{"compound": "monoclinic MgZn5TeSSe4", "space_group": "Cm", "method": "MACE-MPA-0+D3(BJ) (machine-learned potential)", "incompressibility [GPa]": 59}
{"compound": "triclinic TlInBr2Cl", "space_group": "P1", "method": "r²SCAN", "Debye temperature from elastic constants [K]": 87.46}